First-principles data

When the (0001) facet of α-quartz GeO₂ (7.7 Å slab) is calculated with DFT-PBE, the VBM depth below vacuum is 8.2 eV.

We ran PBE+D3(BJ) on a freestanding sheet of BiSb₃Se₂Te₄ in Cm (2 layers thick) and found that its EA is 4.4 eV.